orthorhombic Ca3Ni2As3 (space group Cmcm); r2SCAN meta-GGA; PDOS(E_F) of calcium 3d orbitals per eV per atom of Ca 0.21; PDOS(E_F) of nickel 3d orbitals per eV per atom of Ni 0.73; PDOS(E_F) of arsenic 4s orbitals per eV per atom of As 0.020; PDOS(E_F) of arsenic 4p orbitals per eV per atom of As 0.45
hexagonal Y6CrTe2 (space group P-62m); r2SCAN+rVV10; PDOS(E_F) of yttrium 4d orbitals per eV per atom of Y 0.74; PDOS(E_F) of chromium 3d orbitals per eV per atom of Cr 0.26; PDOS(E_F) of tellurium 5s orbitals per eV per atom of Te 0.006; PDOS(E_F) of tellurium 5p orbitals per eV per atom of Te 0.053
CaMg2Ag (space group Cmcm); r2SCAN meta-GGA; PDOS(E_F) of calcium 3d orbitals per eV per atom of Ca 0.66; PDOS(E_F) of silver 4d orbitals per eV per atom of Ag 0.026
orthorhombic TiW (space group Cmmm); r2SCAN meta-GGA; PDOS(E_F) of titanium 3d orbitals per eV per atom of Ti 1.15; PDOS(E_F) of tungsten 5d orbitals per eV per atom of W 0.60
monoclinic Y5ZrIn6 (space group C2/m); r2SCAN meta-GGA; PDOS(E_F) of yttrium 4d orbitals per eV per atom of Y 0.69; PDOS(E_F) of zirconium 4d orbitals per eV per atom of Zr 0.85; PDOS(E_F) of indium 5s orbitals per eV per atom of In 0.036; PDOS(E_F) of indium 5p orbitals per eV per atom of In 0.23
Cr2Pt9Sb (space group P4/mmm); r2SCAN meta-GGA; PDOS(E_F) of chromium 3d orbitals per eV per atom of Cr 1.57; PDOS(E_F) of platinum 5d orbitals per eV per atom of Pt 0.89; PDOS(E_F) of antimony 5s orbitals per eV per atom of Sb 0.062; PDOS(E_F) of antimony 5p orbitals per eV per atom of Sb 0.18
BaAg3In2 (space group P6/mmm); r2SCAN meta-GGA; PDOS(E_F) of barium 5d orbitals per eV per atom of Ba 1.18; PDOS(E_F) of silver 4d orbitals per eV per atom of Ag 0.052; PDOS(E_F) of indium 5s orbitals per eV per atom of In 0.098; PDOS(E_F) of indium 5p orbitals per eV per atom of In 0.53
tetragonal CoNi4Pd3 (space group I4/mmm); r2SCAN meta-GGA; PDOS(E_F) of cobalt 3d orbitals per eV per atom of Co 0.86; PDOS(E_F) of nickel 3d orbitals per eV per atom of Ni 1.30; PDOS(E_F) of palladium 4d orbitals per eV per atom of Pd 0.45